Computed values

Compound; Symmetry; Theory; Remark; ΔH_f [eV/atom]
monoclinic Nb2PdS2Se4; C2/m, monoclinic; r2SCAN; doubtful: it includes the strain energy of another functional's geometry; -0.9
orthorhombic Nb2CN; Cmc21, orthorhombic; MS-B86bl; doubtful: it includes the strain energy of another functional's geometry; -0.6
cubic RhLiNaKH6; F-43m, cubic; RPA@r2SCAN; doubtful: it includes the strain energy of another functional's geometry; -0.3
HfZrTaSe6; R3; MS-B86bl; doubtful: it includes the strain energy of another functional's geometry; -1.1
trigonal Hf2CN4; P-3m1, trigonal; PBEsol; -; -1.2
Zr3Ti3FeSe2; P31m; r2SCAN+rVV10; -; -0.7
HfVGe; P4/nmm; WC; doubtful: it includes the strain energy of another functional's geometry; -0.7
In4B4P2Sb3As3; Fmm2; MS-PBEl; doubtful: it includes the strain energy of another functional's geometry; 0.2
Al4PAsBiSb; Pm; PET-OMAD-S (machine-learned potential); -; -0.2
tetragonal BiAg4Mg4Sb3; I4mm, tetragonal; HSE06; doubtful: it includes the strain energy of another functional's geometry; -0.2
Ga3TeSeS; Cm; r2SCAN+D3(BJ); -; -0.6
SrCo2Sb2; I4/mmm; MACE-MPA-0 (machine-learned potential); doubtful: it relaxed to a cell whose proportions differ from the given one's by over 8%; -0.3
cubic Ag3CrSe4; P-43m, cubic; r2SCAN+rVV10; doubtful: it includes the strain energy of another functional's geometry; -0.1
monoclinic Cu7Pd3; C2/m, monoclinic; HSE06; doubtful: it includes the strain energy of another functional's geometry; -0.2
tetragonal ZnZr4Hf; P4/mmm, tetragonal; r2SCAN+SOC; doubtful: it includes the strain energy of another functional's geometry; -0.1
orthorhombic Ag5Pd; Cmmm, orthorhombic; vdW-DF2; doubtful: it includes the strain energy of another functional's geometry; 0.1
ZrTiTa3Si4; P21; rMS-RPBEl; doubtful: it includes the strain energy of another functional's geometry; -0.7
trigonal Zn4Cd2S5Te; P3, trigonal; r2SCAN; -; -0.8
monoclinic CoZn3F8; C2/m, monoclinic; r2SCAN; -; -2.5
Nb4Mn5Al; P4/mmm; PBEsol; -; -0.2
tetragonal ZnIr4Nb3; P4/mmm, tetragonal; PET-OMat-S (machine-learned potential); -; -0.5
monoclinic PtSiS3; C2/m, monoclinic; r2SCAN+rVV10; -; -0.7
Ta4W3Ir; Pmmm; optB88-vdW; doubtful: it includes the strain energy of another functional's geometry; -0.3
monoclinic ordered Ag2CdGeSe0.5S0.5Te3; Pm, monoclinic; PET-OMat-S (machine-learned potential); -; -0.2